Compound  Symmetry  Case  Theory  Single-atom (Einstein) wavenumber (stiffest axis, with all other atoms held) [cm-1]  Single-atom (Einstein) wavenumber (middle axis, with all other atoms held) [cm-1]  Single-atom (Einstein) wavenumber (softest axis, with all other atoms held) [cm-1]
diamond cubic Si  Fd-3m  N on Si's site next to interstitial N, charge 0, C2 symmetry, atom: one of the defect's two N, with 3 Si as neighbours  DFT (r2SCAN)  720  645  311
4H-SiC  P63mc  interstitial C next to interstitial N, 4H polytype, charge -1, C1 symmetry, atom: the defect's C, with 2 C and 2 Si as neighbours  DFT (r2SCAN)  1125  800  563
alpha-quartz SiO2  -  P-H pair (P_Si–H_i), charge 0, C1 symmetry, atom: the defect's P, with 1 H and 4 O as neighbours  DFT (r2SCAN)  674  662  649